DFT results

Formula, Space group, Theory, HSE06 band gap including spin–orbit coupling [eV], "Signed inversion gap at the HSE06 level (positive if normal, negative if inverted) [eV]"
Li-Ag-Bi compound Li₂AgBi, "F4̄3m, no. 216", HSE06 with spin-orbit coupling, 0.00, -1.16